First-principles data

amorphous Ga2O3, O atom (neighbours Ga at 1.82 Å (which has 4 O), Ga at 1.91 Å (5 O), Ga at 1.93 Å (5 O); 2.64 Å from the defect) at an O vacancy (charge +2; the missing O was bonded to 3 Ga; nearest metals Ga at 2.6 Å, Ga at 2.8 Å, Ga at 2.8 Å, Ga at 3.0 Å and Ga at 3.2 Å)
functional: r2SCAN ΔSCF
remark: not checked against measurements; a learned potential made the glass; without the cell's charged background, about 0.2 eV higher per unit of positive charge
ΔEB(O 1s) with respect to the pristine-film O average: 0.30 eV

O on an inner site of N in free-standing monolayer WSi2N4
functional: rev-vdW-DF2
remark: one charge is never the lowest in HSE06 (negative U); such values missed their lab check
(+/0) level relative to the valence band maximum: 1.41 eV
donor ionization energy (+/0): 0.67 eV
position of the +1/0 defect transition level relative to E_vac: -3.94 eV
acceptor ionization energy (0/-): 1.26 eV
(0/-) level's depth below the conduction band minimum: 0.82 eV
position of the 0/-1 defect transition level relative to E_vac: -4.09 eV

bare Ru(0001), reaction Hf(NMe2)4 → C8H23HfN4* + H* (by C-H scission; Hf(NMe2)4 = tetrakis(dimethylamido)hafnium) at a full inhibitor layer of hexamethyldisilazane (bound by SiMe3(NHSiMe3) → Si2C6H18N* + ½ H2; 1.9 per nm²), less one molecule per cell,, 1.57 nm² cell
functional: rev-vdW-DF2//r2SCAN+rVV10
remark: not checked against measurements; other bonds change too
transition-state level, with the zero of energy at the separated reactants: -1.48 eV
increase in TS energy caused by the inhibitor, relative to the uninhibited surface, each at its best site: 1.36 eV
ΔEr for forming the adsorbed products from the non-interacting reactants: -2.31 eV

Ti in P63/mmc, no. 194, vacancy-mediated cobalt diffusion, replacing titanium, with a titanium-site vacancy as its partner
functional: PBEsol on r2SCAN geometries
remark: the same calculation in r2SCAN missed its lab check on differences between solutes; a lower path may be missing
diffusion activation energy at the equilibrium vacancy concentration: 2.83 eV
extrinsic diffusion activation energy (fixed vacancy concentration): 0.61 eV

gaseous bis(1-dimethylamino-2-methyl-2-propoxo)germanium (Ge(dmamp)2), C atom (bonded to 3 H and C; the higher in binding energy of 2 such; one of 2 alike), isolated-molecule calculation
functional: PBEsol ΔSCF on r2SCAN+rVV10 geometries
C 1s XPS binding energy on the vacuum scale with single-line experimental calibration: 289.94 eV
C 1s binding energy shift relative to C bonded to 4 H in gas-phase CH4: -0.90 eV

surface reaction CH3C(CH3)NC(CH3)(O)O_ads → CH3C(CH3)N_ads + CH3C(O)O_ads over Cu(111)
functional: r2SCAN+rVV10//rev-vdW-DF2
remark: not checked against measurements
ΔE_rxn (species adsorbed separately): -1.34 eV

SiHF(a) → SiH(a) + F(a) on NiSi(111)-Ni/Si
functional: RPBE//rev-vdW-DF2
remark: not checked against measurements
ΔE_rxn (species adsorbed separately): -0.83 eV

amorphous silicon oxycarbide with 9% C and no H (modelled as Si42C10O64), reaction Si-C + H2 → Si-H + H-C of one molecule with one Si-C bond, at one 1.89 Å bond picked as typical, with the attacked Si bonded to 2 O and 2 C, and the leaving C to 4 Si at angles of 84°, 103° and 112° to the bond
functional: PBE0-D3(BJ) on r2SCAN+rVV10 geometries
remark: not checked against measurements; the glass is a bond-switching model
E(pre-reaction complex) − E(empty glass) − E(free molecule): 0.22 eV

Hf5Ir3 in P63/mcm, no. 193, r2SCAN-relaxed structure
functional: LAK + Boltzmann transport with a constant mean free path
remark: the same calculation in r2SCAN missed its lab check; so anisotropic that a polycrystal's value can lie far from the mean
295 K ordinary Hall coeff. (low field, B along a, − for electrons, + for holes): -5.09 ×10⁻¹⁰ m³/C
weak-field ordinary Hall constant at 295 K for a c-axis field (positive if hole-like): -13.9 ×10⁻¹⁰ m³/C
295 K ordinary Hall coeff. (low field, avg. over directions, − for electrons, + for holes): -8.03 ×10⁻¹⁰ m³/C

amorphous InGaZnO4, Zn atom (bonded to 4 O at 1.86 to 2.00 Å), quenched, defect-free, sample ID 2
functional: r2SCAN with semicore states
remark: such values missed their lab check; a learned potential made the glass
C_Q (e²qQ/h) of ⁶⁷Zn: -22.8 MHz

otherwise bare anatase TiO2(101) slab carrying 2.6 adsorbed HCl per nm², 1.16 nm² surface cell
functional: r2SCAN+rVV10
remark: from a provisional projection
mean H-O ICOHP for added H bonded to 1 O: -9.23 eV
average H–O ICOBI of added H atoms coordinated to 1 O: 0.76

CH4 on 1L h-BN, free-standing, undissociated, 0.74 molecules/nm²
functional: r2SCAN+rVV10
energy cost of deforming the surface to its adsorbed geometry: 0.00 eV
deformation energy of the adsorbate: 0.00 eV
ΔE_int of the deformed adsorbate and slab: -0.13 eV
non-local dispersion part of the adsorption energy: -0.08 eV
change in zero-point energy upon adsorption: 0.02 eV
highest normal-mode wavenumber of the adsorbate in the harmonic approximation: 3146 cm^-1

regular C-C bond with added 2 F near the interface of SiO2 on the polar faces of 4H-SiC (model 4), 1.1 Å into the 4H-SiC from its (0001) silicon-face interface with SiO2 (interface 1)
functional: r2SCAN meta-GGA
remark: one site in one model; the passivant doesn't stay bonded at the defect; the defect moves or rebonds away from this site; the same calculation in HSE06 missed its lab check
Et − Ev (0/-2), 4H-SiC: 1.36 eV

Fe(acac)3 adsorbed on α-cristobalite SiO2(101) with 4.9 single silanols per nm², undissociated, 0.61 molecules/nm²
functional: r2SCAN+rVV10
remark: this method missed its lab check
adsorption energy, defined as E(adsorbate/surface) − E(surface) − E(free adsorbate): -1.52 eV

Ge-doped In2O3 (Ia-3, 9.5×10²⁰ cm⁻³, 3.12% of In sites substituted), periodic array of neutral dopants, site beside 6 O, at the undoped r2SCAN lattice, a competing form, moved to the site beside 6 O, site symmetry 2
functional: r2SCAN meta-GGA
remark: not checked against measurements
energy relative to the preferred form with site symmetry -3: 0.23 eV
mean NN distance dNN of Ge: 1.983 angstrom
length of the shortest bond to germanium: 1.918 angstrom
longest bond length around Ge: 2.066 angstrom
Ge off-centering distance: 0.00 angstrom

Pca2₁ HfO2 with 12.5% Gd on cation sites, compensated by vacancies on 3.12% of O sites, film orientation (111), +2% biaxial strain, Hf28Gd4O62 simulation cell, one quasi-random structure
functional: r2SCAN+rVV10
mean Born effective charge on Gd atoms: 3.99 e
mean Born effective charge on Hf atoms: 5.14 e
mean Born effective charge on O atoms: -2.58 e